{"compound": "MgAl2O4 spinel", "space_group": "Fd-3m", "system": "Pd on Al's site", "method": "HSE06", "closest palladium–oxygen distance, charge state +1 [angstrom]": 1.97, "off-centre displacement of the Pd atom at charge +1 [angstrom]": 0.01, "closest palladium–oxygen distance, charge state 0 [angstrom]": 2.01, "off-centre displacement of the Pd atom at charge 0 [angstrom]": 0.00, "closest palladium–oxygen distance, charge state -1 [angstrom]": 2.16, "off-centre displacement of the Pd atom at charge -1 [angstrom]": 0.00}
{"compound": "tetragonal BaTiO3", "space_group": "P4mm", "system": "Pd on Ti's site", "method": "HSE06", "remark": "the perfect host is probably unstable at 0 K", "closest palladium–oxygen distance, charge state -3 [angstrom]": 2.17, "off-centre displacement of the Pd atom at charge -3 [angstrom]": 0.10}
{"compound": "zircon (ZrSiO4)", "system": "interstitial Pd", "method": "r2SCAN", "closest palladium–oxygen distance, charge state +4 [angstrom]": 1.97, "closest palladium–oxygen distance, charge state +3 [angstrom]": 1.96, "closest palladium–oxygen distance, charge state +1 [angstrom]": 2.04, "closest palladium–oxygen distance, charge state 0 [angstrom]": 2.06, "closest palladium–silicon distance, charge state -2 [angstrom]": 2.22, "closest palladium–silicon distance, charge state -3 [angstrom]": 2.22}